Crystal, Case, Functional, Remark, Lower bound on the base-10 logarithm of the uptake rate on Ru(0001) relative to TiO2 at 150 °C, Lower bound on the base-10 logarithm of the uptake rate on Ru(0001) relative to TiO2 at 250 °C, Lower bound on the base-10 logarithm of the uptake rate on Ru(0001) relative to TiO2 at 350 °C, "Upper bound for the uptake rate on Ru(0001) relative to that on TiO2, as log10, at 150 °C", "Upper bound for the uptake rate on Ru(0001) relative to that on TiO2, as log10, at 250 °C", "Upper bound for the uptake rate on Ru(0001) relative to that on TiO2, as log10, at 350 °C"
Ru(0001) (clean) vs. a-TiO2 (4.1 OH nm⁻²), "initial uptake of (1-ethyl-1,4-cyclohexadiene)(ethylbenzene)ruthenium with no inhibitor, precursor at 10 Pa", transition-state theory on r2SCAN+rVV10 (no better than guessing on published processes), "this method missed its lab check on sticking probabilities; first steps on ideal surfaces, not a film's selectivity; one patch of a glass that a learned potential made; the limits are for a further step that takes 1 s or no time; this approach missed its lab check on selectivity; uptake on Ru(0001) may be too high; uptake on TiO2 is rough", 0.0, 1.7, 2.5, 3.3, 6.5, 5.8